VAl2Fe (space group Fmmm); DFT-r2SCAN (remark: doubtful: the cell and its end members may not have kept one structure); mixing energy relative to VAl3 and VFe3 in the I4/mmm structure: 37.64 meV per atom